DFT results

Cu2GeS3 (Imm2, No. 44) was studied in DFT (r2SCAN) (remark: without LO-TO splitting), where its top zone-centre optical mode equals 397 cm^-1.

Within r2SCAN+U, ZnMnSnF6 (P-31c, No. 163) (remark: without LO-TO splitting) is found to have a top zone-centre optical mode of 434 cm^-1.

tysonite-type BiF3 was studied in DFT (r2SCAN) (remark: has imaginary modes; without LO-TO splitting), where its top zone-centre optical mode equals 439 cm^-1.

Within DFT (r2SCAN), Ru2ZrSn (Fm-3m, No. 225) (remark: without LO-TO splitting) is found to have a top zone-centre optical mode of 214 cm^-1.

Within r2SCAN+U, Co3Al2Si3O12 (Ia-3d) (remark: without LO-TO splitting) is found to have a top zone-centre optical mode of 1039 cm^-1.

tolovkite (IrSbS) (P2_13, No. 198) was studied in DFT (r2SCAN) (remark: without LO-TO splitting), where its top zone-centre optical mode equals 358 cm^-1.

Within r2SCAN+U, Sr3Fe2O5 (Immm, No. 71) (remark: without LO-TO splitting) is found to have a top zone-centre optical mode of 567 cm^-1.

BaV(AsO4)2 (C2/m) was studied in r2SCAN+U (remark: has imaginary modes; without LO-TO splitting), where its top zone-centre optical mode equals 918 cm^-1.

Within DFT (r2SCAN), Ca3Cu2O4Cl2 (I4/mmm, No. 139) (remark: without LO-TO splitting) is found to have a top zone-centre optical mode of 615 cm^-1.

SrSb2F12 (C2, No. 5) was studied in r2SCAN+rVV10 (remark: has imaginary modes; without LO-TO splitting), where its top zone-centre optical mode equals 703 cm^-1.

Within r2SCAN+U, NaMo2(PO4)3 (C2, No. 5) (remark: without LO-TO splitting) is found to have a top zone-centre optical mode of 1203 cm^-1.

Within r2SCAN+rVV10, Ca2SnS4 (Pnma) (remark: without LO-TO splitting) is found to have a top zone-centre optical mode of 382 cm^-1.

Within DFT (r2SCAN), CuInHfSe2S (Cmcm, No. 63) (remark: without LO-TO splitting) is found to have a top zone-centre optical mode of 322 cm^-1.

CoV3O8 (P1) was studied in r2SCAN+U (remark: without LO-TO splitting), where its top zone-centre optical mode equals 989 cm^-1.

FrYbCl3 (Pm-3m) was studied in r2SCAN+rVV10 (remark: without LO-TO splitting), where its top zone-centre optical mode equals 244 cm^-1.

Within r2SCAN+rVV10, Cs2OsO3 (P63/mmc) (remark: has imaginary modes; without LO-TO splitting) is found to have a top zone-centre optical mode of 913 cm^-1.

Within r2SCAN+rVV10, Al2S3 (Cmc2_1, No. 36) (remark: without LO-TO splitting) is found to have a top zone-centre optical mode of 517 cm^-1.

Within r2SCAN+U, MgCoTeO6 (P-31c) (remark: without LO-TO splitting) is found to have a top zone-centre optical mode of 712 cm^-1.

Within DFT (r2SCAN), ordered Hg0.5Zn0.5S (Pna2_1, No. 33) (remark: without LO-TO splitting) is found to have a top zone-centre optical mode of 323 cm^-1.

PrLuSe3 (Cmcm, No. 63) was studied in r2SCAN+rVV10 (remark: without LO-TO splitting), where its top zone-centre optical mode equals 218 cm^-1.

Within r2SCAN+rVV10, SnF4 (I4/mmm, No. 139) (remark: without LO-TO splitting) is found to have a top zone-centre optical mode of 676 cm^-1.

Within r2SCAN+rVV10, Ba2GaAsO (P2_1/m, No. 11) (remark: without LO-TO splitting) is found to have a top zone-centre optical mode of 500 cm^-1.

CsSH (I4/m, No. 87) was studied in r2SCAN+rVV10 (remark: without LO-TO splitting), where its top zone-centre optical mode equals 2509 cm^-1.

Within r2SCAN+rVV10, Cr2S2IBr (Pmm2) (remark: without LO-TO splitting) is found to have a top zone-centre optical mode of 367 cm^-1.

Within r2SCAN+rVV10, K3Y2ScS6 (C2/m, No. 12) (remark: without LO-TO splitting) is found to have a top zone-centre optical mode of 295 cm^-1.

szmikite (MnSO4·H2O) was studied in r2SCAN+U (remark: without LO-TO splitting), where its top zone-centre optical mode equals 3355 cm^-1.

Within r2SCAN+U, MnP4O11 (P2_1/c, No. 14) (remark: without LO-TO splitting) is found to have a top zone-centre optical mode of 1340 cm^-1.

Cu3Ni(OH)6Cl2 (R-3m) was studied in r2SCAN+U (remark: without LO-TO splitting), where its top zone-centre optical mode equals 3490 cm^-1.

K5Hf2F13 (C2/m) was studied in DFT (r2SCAN) (remark: without LO-TO splitting), where its top zone-centre optical mode equals 556 cm^-1.

Within DFT (r2SCAN), KV3O8 (P2_1/m, No. 11) (remark: without LO-TO splitting) is found to have a top zone-centre optical mode of 1053 cm^-1.

Within DFT (r2SCAN), Bi2ScInO6 (R3) (remark: without LO-TO splitting) is found to have a top zone-centre optical mode of 645 cm^-1.

YScSi2O7 (C2, No. 5) was studied in DFT (r2SCAN) (remark: without LO-TO splitting), where its top zone-centre optical mode equals 1066 cm^-1.